Computed values

1. reaction Ti(CH3)Cp2* → Ti(CH3)(Cp)* + (Cp)* on Si-terminated C49-TiSi2(021) (axes a < c < b): rev-vdW-DF2 (remark: DFT didn't follow the whole path) Ti-C bond length in the transition state (breaking bond) 2.44 Å, absolute value of the transition-state imaginary frequency, frozen slab 80 cm⁻¹, net Bader charge on the adsorbate in the activated complex -0.12 e, zero-point energy contribution to the forward activation barrier -0.08 eV
2. reaction Ti(CH3)Cl3* → TiCl3* + CH3* on Al-terminated Al3Ti(110) whose surface already holds 7.1 CH3 per nm², 1.4 nm² surface supercell: rev-vdW-DF2 (remark: the layer has a lower arrangement that the search missed; the saddle has no imaginary mode on a rigid slab; the program warned about an electronic state; the search may have missed a lower arrangement of the layer; the layer is metastable; a lower path may have been missed) Ti-C bond length in the transition state (breaking bond) 3.34 Å, zero-point energy contribution to the forward activation barrier 0.00 eV